First-principles data

With r2SCAN+U, we obtain for Fe₂LaSrO₆ (space group C2/m, monoclinic) an energy to give off O2 of 1.44 eV per molecule and a mass that the first step gives off as O2 of 1.8 %.

Calculations on GdTlNa₂O₄ (space group Fmmm, orthorhombic) with r2SCAN meta-GGA (remark: the crystal is unstable) yield an energy to give off O2 of 2.77 eV per molecule.

With r2SCAN meta-GGA, we obtain for OsRa₂LiO₆ (space group Fm3̄m, cubic) an energy to give off O2 of 4.89 eV per molecule and a mass that the first step gives off as O2 of 1.6 %.

Calculations on Pt₃Ca₂O₈ (space group R3̄m, rhombohedral) with r2SCAN meta-GGA yield an energy to give off O2 of 1.76 eV per molecule and a mass that the first step gives off as O2 of 1.3 %.